an isolated pair of neutral He and Be atoms, lowest electronic state found, spin-unrestricted by scalar-relativistic r2SCAN => net number of unpaired spins at a separation of 0.05 Å 2, net number of unpaired spins at a separation of 0.07 Å 2, net number of unpaired spins at a separation of 0.1 Å 2, net number of unpaired spins at a separation of 0.125 Å 2, net number of unpaired spins at a separation of 0.15 Å 0.00, net number of unpaired spins at a separation of 0.2 Å 0.00
osmium–lead neutral-atom pair in isolation, spin treatment: unrestricted, state: lowest found by scalar-relativistic r2SCAN => net number of unpaired spins at a separation of 1.1 Å 0.00, net number of unpaired spins at a separation of 1.2 Å 0.00, net number of unpaired spins at a separation of 1.3 Å 0.00, net number of unpaired spins at a separation of 1.4 Å 0.00, net number of unpaired spins at a separation of 1.5 Å 0.00, net number of unpaired spins at a separation of 1.6 Å 2
lithium–iodine neutral-atom pair in isolation, spin treatment: unrestricted, state: lowest found by scalar-relativistic LDA (remark: unlike r2SCAN's) => net number of unpaired spins at a separation of 0.1 Å 0.00
zinc–barium neutral-atom pair in isolation, spin treatment: unrestricted, state: lowest found by scalar-relativistic PBE0 (remark: unlike r2SCAN's) => net number of unpaired spins at a separation of 0.3 Å 2, net number of unpaired spins at a separation of 0.35 Å 2, net number of unpaired spins at a separation of 0.4 Å 2, net number of unpaired spins at a separation of 3.25 Å 0.00
an isolated pair of neutral Br and Mo atoms, lowest electronic state found, spin-unrestricted by scalar-relativistic Hartree-Fock (remark: unlike r2SCAN's) => net number of unpaired spins at a separation of 0.6 Å 3, net number of unpaired spins at a separation of 0.7 Å 3, net number of unpaired spins at a separation of 1.1 Å 3, net number of unpaired spins at a separation of 1.2 Å 3, net number of unpaired spins at a separation of 1.3 Å 5, net number of unpaired spins at a separation of 1.4 Å 5
an isolated pair of neutral As and Xe atoms, lowest electronic state found, spin-unrestricted by scalar-relativistic r2SCAN => net number of unpaired spins at a separation of 3.75 Å 3
scandium–thallium neutral-atom pair in isolation, spin treatment: unrestricted, state: lowest found by scalar-relativistic CCSD(T) (remark: unlike r2SCAN's) => net number of unpaired spins at a separation of 1.2 Å 2, net number of unpaired spins at a separation of 1.6 Å 2
scandium–selenium neutral-atom pair in isolation, spin treatment: unrestricted, state: lowest found by scalar-relativistic r2SCAN => net number of unpaired spins at a separation of 2 Å 1
hydrogen–lanthanum neutral-atom pair in isolation, spin treatment: unrestricted, state: lowest found by scalar-relativistic CCSD(T) (remark: unlike r2SCAN's) => net number of unpaired spins at a separation of 0.05 Å 4, net number of unpaired spins at a separation of 0.07 Å 4, net number of unpaired spins at a separation of 1.4 Å 0.00, net number of unpaired spins at a separation of 1.5 Å 0.00, net number of unpaired spins at a separation of 1.6 Å 0.00
krypton–barium neutral-atom pair in isolation, spin treatment: unrestricted, state: lowest found by scalar-relativistic MP2 (remark: unlike r2SCAN's) => net number of unpaired spins at a separation of 1.3 Å 2, net number of unpaired spins at a separation of 1.5 Å 0.00, net number of unpaired spins at a separation of 1.6 Å 0.00
isolated neutral Y–Y diatomic system, spin treatment: unrestricted, state: lowest found by scalar-relativistic r2SCAN => net number of unpaired spins at a separation of 2.2 Å 0.00, net number of unpaired spins at a separation of 2.4 Å 4, net number of unpaired spins at a separation of 2.6 Å 4
argon–platinum neutral-atom pair in isolation, spin treatment: unrestricted, state: lowest found by scalar-relativistic r2SCAN => net number of unpaired spins at a separation of 1.3 Å 0.00, net number of unpaired spins at a separation of 1.4 Å 0.00, net number of unpaired spins at a separation of 1.5 Å 0.00, net number of unpaired spins at a separation of 1.6 Å 0.00, net number of unpaired spins at a separation of 1.8 Å 0.00, net number of unpaired spins at a separation of 2 Å 0.00
vanadium–iodine neutral-atom pair in isolation, spin treatment: unrestricted, state: lowest found by scalar-relativistic LDA (remark: unlike r2SCAN's) => net number of unpaired spins at a separation of 0.3 Å 2, net number of unpaired spins at a separation of 0.35 Å 2, net number of unpaired spins at a separation of 1.3 Å 4, net number of unpaired spins at a separation of 1.5 Å 2, net number of unpaired spins at a separation of 1.6 Å 2
copper–lutetium neutral-atom pair in isolation, spin treatment: unrestricted, state: lowest found by scalar-relativistic r2SCAN => net number of unpaired spins at a separation of 0.35 Å 4, net number of unpaired spins at a separation of 0.4 Å 4, net number of unpaired spins at a separation of 0.45 Å 4, net number of unpaired spins at a separation of 0.5 Å 4, net number of unpaired spins at a separation of 0.6 Å 4, net number of unpaired spins at a separation of 0.7 Å 4
zinc–hafnium neutral-atom pair in isolation, spin treatment: unrestricted, state: lowest found by scalar-relativistic LDA (remark: unlike r2SCAN's) => net number of unpaired spins at a separation of 1.8 Å 2, net number of unpaired spins at a separation of 2 Å 2
zinc–selenium neutral-atom pair in isolation, spin treatment: unrestricted, state: lowest found by scalar-relativistic r2SCAN => net number of unpaired spins at a separation of 1.2 Å 0.00, net number of unpaired spins at a separation of 1.3 Å 0.00, net number of unpaired spins at a separation of 1.4 Å 0.00, net number of unpaired spins at a separation of 1.5 Å 0.00, net number of unpaired spins at a separation of 1.6 Å 0.00, net number of unpaired spins at a separation of 1.8 Å 0.00